{"compound": "ruthenium tetracarbonyl (RuC4O4)", "space_group": "#72", "method": "r2SCAN+rVV10", "volumetric mass density [g/cm3]": 2.61, "energy relative to the most stable decomposition products [meV/atom]": 230, "atomisation energy per atom [eV atom⁻¹]": 6.13}
{"compound": "SrCu2Sb2", "space_group": "#139", "method": "r²SCAN", "volumetric mass density [g/cm3]": 6.61, "energy relative to the most stable decomposition products [meV/atom]": 49, "atomisation energy per atom [eV atom⁻¹]": 3.39, "total density of states (TDOS) at EF [per eV per atom]": 0.35}
{"compound": "Nb5Te4", "space_group": "#87", "method": "r²SCAN", "volumetric mass density [g/cm3]": 7.52, "energy relative to the most stable decomposition products [meV/atom]": -2, "atomisation energy per atom [eV atom⁻¹]": 5.04, "total density of states (TDOS) at EF [per eV per atom]": 0.26}
{"compound": "lutetium cobaltite perovskite", "method": "r²SCAN", "volumetric mass density [g/cm3]": 9.44, "energy relative to the most stable decomposition products [meV/atom]": 19, "atomisation energy per atom [eV atom⁻¹]": 6.10}
{"compound": "Mg2NbN3", "space_group": "C2/c", "method": "r²SCAN", "volumetric mass density [g/cm3]": 4.14, "energy relative to the most stable decomposition products [meV/atom]": -165, "atomisation energy per atom [eV atom⁻¹]": 5.28}
{"compound": "ScTiO", "space_group": "#74", "method": "r²SCAN", "volumetric mass density [g/cm3]": 4.32, "energy relative to the most stable decomposition products [meV/atom]": 137, "atomisation energy per atom [eV atom⁻¹]": 5.86, "total density of states (TDOS) at EF [per eV per atom]": 0.63}
{"compound": "Rb4CdCl6", "space_group": "#167", "method": "r²SCAN", "volumetric mass density [g/cm3]": 3.15, "energy relative to the most stable decomposition products [meV/atom]": -17, "atomisation energy per atom [eV atom⁻¹]": 3.10}
{"compound": "MgZn2(AsO4)2", "space_group": "#14", "method": "r²SCAN", "volumetric mass density [g/cm3]": 4.20, "energy relative to the most stable decomposition products [meV/atom]": -7, "atomisation energy per atom [eV atom⁻¹]": 4.32}
{"compound": "Cu3Se2S", "space_group": "#63", "method": "r²SCAN", "volumetric mass density [g/cm3]": 5.71, "energy relative to the most stable decomposition products [meV/atom]": -6, "atomisation energy per atom [eV atom⁻¹]": 3.52, "total density of states (TDOS) at EF [per eV per atom]": 0.32}
{"compound": "Zr4Ru", "space_group": "#87", "method": "r²SCAN", "volumetric mass density [g/cm3]": 7.46, "energy relative to the most stable decomposition products [meV/atom]": 22, "atomisation energy per atom [eV atom⁻¹]": 6.07, "total density of states (TDOS) at EF [per eV per atom]": 1.11}
{"compound": "Er3GaS6", "space_group": "#36", "method": "r²SCAN", "volumetric mass density [g/cm3]": 5.71, "energy relative to the most stable decomposition products [meV/atom]": 0, "measured": "density 5.83 g/cm³ (orthorhombic, X-ray density)"}
{"compound": "CaNi2Al", "space_group": "Fm-3m", "method": "r²SCAN", "volumetric mass density [g/cm3]": 5.06, "energy relative to the most stable decomposition products [meV/atom]": 291, "atomisation energy per atom [eV atom⁻¹]": 3.85, "total density of states (TDOS) at EF [per eV per atom]": 0.68}
{"compound": "Tb2FeCo2", "space_group": "#64", "method": "r²SCAN", "volumetric mass density [g/cm3]": 9.09, "energy relative to the most stable decomposition products [meV/atom]": 64, "total density of states (TDOS) at EF [per eV per atom]": 0.69}
{"compound": "CaGeN2", "space_group": "#122", "method": "r2SCAN+rVV10", "volumetric mass density [g/cm3]": 4.50, "energy relative to the most stable decomposition products [meV/atom]": -142, "atomisation energy per atom [eV atom⁻¹]": 4.83}
{"compound": "Nb7B4C4", "space_group": "Immm", "method": "r²SCAN", "volumetric mass density [g/cm3]": 7.51, "energy relative to the most stable decomposition products [meV/atom]": -6, "atomisation energy per atom [eV atom⁻¹]": 7.44, "total density of states (TDOS) at EF [per eV per atom]": 0.19}
{"compound": "ordered SnSe0.75S0.25", "space_group": "#31", "method": "r2SCAN+rVV10", "volumetric mass density [g/cm3]": 5.71, "energy relative to the most stable decomposition products [meV/atom]": 54, "atomisation energy per atom [eV atom⁻¹]": 3.54}
{"compound": "ilmenite sodium antimonate", "method": "r²SCAN", "volumetric mass density [g/cm3]": 4.94, "energy relative to the most stable decomposition products [meV/atom]": -86, "atomisation energy per atom [eV atom⁻¹]": 4.22, "measured": "density 4.95 g/cm³ (brizziite, calculated from X-ray cell)"}
{"compound": "Ba4Zn3Ga", "space_group": "#25", "method": "r²SCAN", "volumetric mass density [g/cm3]": 4.89, "energy relative to the most stable decomposition products [meV/atom]": 3, "atomisation energy per atom [eV atom⁻¹]": 2.19, "total density of states (TDOS) at EF [per eV per atom]": 0.65}
{"compound": "tristrontium tungstate (Sr3WO6)", "space_group": "#225", "method": "r²SCAN", "volumetric mass density [g/cm3]": 5.87, "energy relative to the most stable decomposition products [meV/atom]": 145, "atomisation energy per atom [eV atom⁻¹]": 5.89}
{"compound": "Ba2AgCoN2", "space_group": "#47", "method": "r²SCAN", "volumetric mass density [g/cm3]": 6.31, "energy relative to the most stable decomposition products [meV/atom]": 143, "atomisation energy per atom [eV atom⁻¹]": 3.92}
{"compound": "SrSiN2", "space_group": "P21/c", "method": "r²SCAN", "volumetric mass density [g/cm3]": 4.33, "energy relative to the most stable decomposition products [meV/atom]": -90, "atomisation energy per atom [eV atom⁻¹]": 5.40}
{"compound": "PrZnSbO", "space_group": "#129", "method": "r2SCAN+rVV10", "volumetric mass density [g/cm3]": 6.86, "energy relative to the most stable decomposition products [meV/atom]": -60}
{"compound": "Li2CdSnSe4", "space_group": "#31", "method": "r2SCAN+rVV10", "volumetric mass density [g/cm3]": 4.51, "energy relative to the most stable decomposition products [meV/atom]": -20, "atomisation energy per atom [eV atom⁻¹]": 3.27, "measured": "Li2CdSnSe4 (orthorhombic): density 4.511 g/cm³ (calculated from X-ray cell)"}
{"compound": "Nd3ScO6", "space_group": "#148", "method": "r²SCAN", "volumetric mass density [g/cm3]": 6.06, "energy relative to the most stable decomposition products [meV/atom]": 19}